half-monolayer (2×1) phase of O in triply coordinated sites on Mo(110), surface Mo atom (bonded to 2 O and 10 Mo, and to Br of the adsorbate; 1.2 Å below the adsorbate-free surface's top heavy atom; one of 2 alike) beside intact adsorbed HfBr4, adsorbed at an areal density of 0.89/nm² by r2SCAN on r2SCAN+rVV10 geometries (remark: partly dissociated, with a bond stretched by over 18%) -> ground-state QTAIM charge of Mo 0.50 e, q_Bader(Mo) with the core hole (hole charge included) 0.05 e